{"formula": "a Si dangling bond (backed by three C) near the interface of nitrided SiO2 on the polar faces of 4H-SiC", "case": "0.7 Å into the 4H-SiC from interface 1, the Si face, (0001), of 4H-SiC against nitrided SiO2, total charge 0, reaction: Si• + H2S → Si-SH + H", "xc": "DFT-HSE06", "remark": "one path at one site in one model; the bonds that change differ from those named; the end is hardly a minimum; not checked against measurements", "EFS relative to neutral DB + H2S(g) [eV]": 1.15}